First-principles data

Formula	Case	Theory	Remark	⟨d(Al–O)⟩ over 3 O neighbors of the defect Al [angstrom]	Total spin magnetic moment [Bohr magnetons]
alpha-Al₂O₃	aluminum interstitial, charge state -1, C1 symmetry	r²SCAN	the structure may be metastable in r2SCAN	1.901	0